Calculated properties

1. Ag7O8 (Fm-3m): DFT-r2SCAN magnetization M 0.00 μ_B/atom
2. NbSrO3F (Cmc21): DFT-r2SCAN mass per unit volume 4.89 g/cm^3, energy relative to the most stable decomposition products 26 meV atom⁻¹, energy of cohesion 6.32 eV/atom
3. VPd2 (Immm): DFT-r2SCAN plasmonic FOM (−Re ε/Im ε) at 633 nm 0.00, reflectivity at 633 nm 60 %, daylight transmittance at a film thickness of 10 nm 12 %, ratio of the second-largest to the largest principal plasma energy 0.87, mean imaginary relative permittivity ε″ due to interband transitions in the 800–2500 nm range 47.3, average C_abs/V of a small sphere in water (λ = 700–1350 nm) 3.6 μm² per μm³
4. TiAc2Ge2O9 (I222): DFT-r2SCAN mass per unit volume 6.97 g/cm^3, energy relative to the most stable decomposition products 92 meV atom⁻¹, energy of cohesion 6.07 eV/atom
5. Ni4GdB4 (P42/n): DFT-r2SCAN formation enthalpy -0.43 eV/atom
6. GaLuCe6 (Fm-3m): DFT-PBEsol mass per unit volume 9.27 g/cm^3, electronic density of states at the Fermi level N(EF) 2.85 per eV per atom
7. CuPt2Si6 (I4/mmm): DFT-r2SCAN mass per unit volume 7.41 g/cm^3, energy relative to the most stable decomposition products 137 meV atom⁻¹, energy of cohesion 4.98 eV/atom, electronic density of states at the Fermi level N(EF) 0.27 per eV per atom
8. AlLi3F6 (Pna21): DFT-r2SCAN formation enthalpy -3.47 eV/atom [experiment: formation enthalpy -3383.6 kJ/mol (298 K)]